compound	symmetry	expt.	theory	result
Ni7La2Ca3	P-3m1	-	r2SCAN+rVV10	density 5.02 g/cm³; energy above competing phases 37 meV/atom; cohesive energy 4.28 eV/atom; states at Fermi level 0.64 per eV per atom
HfZr2Sn2N2	R-3m	-	DFT-r2SCAN	density 8.94 g/cm³; cohesive energy 6.02 eV/atom; states at Fermi level 0.189 per eV per atom
wurtzite MgTe	-	density = 3.85 g/cm³ (wurtzite); MgTe (phase not stated): cohesive energy = 132 kcal/mol (four-coordinate structure)	r2SCAN+rVV10	density 3.77 g/cm³; energy above competing phases -493 meV/atom; cohesive energy 3.19 eV/atom
Ga2SrSe4	Cccm	-	r2SCAN+rVV10	density 4.85 g/cm³; energy above competing phases 5 meV/atom; cohesive energy 3.92 eV/atom
CsNbTeO6	P312	-	DFT-r2SCAN	density 4.52 g/cm³; energy above competing phases 102 meV/atom; cohesive energy 4.92 eV/atom
Ta49Si23	P422	-	DFT-r2SCAN	density 13.58 g/cm³; energy above competing phases 34 meV/atom; cohesive energy 7.46 eV/atom; states at Fermi level 0.58 per eV per atom
Ti3BO	P21/c	-	DFT-r2SCAN	density 4.93 g/cm³; energy above competing phases 11 meV/atom; cohesive energy 6.17 eV/atom; states at Fermi level 0.54 per eV per atom
ScCdLiS3	R-3m	-	r2SCAN+rVV10	density 3.38 g/cm³; energy above competing phases 247 meV/atom; cohesive energy 4.11 eV/atom; states at Fermi level 0.29 per eV per atom
FeCoMgO4	Imma	-	DFT-r2SCAN	density 4.90 g/cm³; energy above competing phases 30 meV/atom; cohesive energy 5.14 eV/atom
Ni3B	Pnma	density = 8.17 g/cm³ (298 K)	revTPSS	density 8.57 g/cm³; states at Fermi level 0.68 per eV per atom
Si16O31	C2	-	r2SCAN+rVV10	density 2.29 g/cm³; energy above competing phases 54 meV/atom; cohesive energy 6.49 eV/atom
BiSr2LiSe	P6_3/mmc	-	DFT-r2SCAN	density 5.18 g/cm³; energy above competing phases 39 meV/atom; cohesive energy 3.51 eV/atom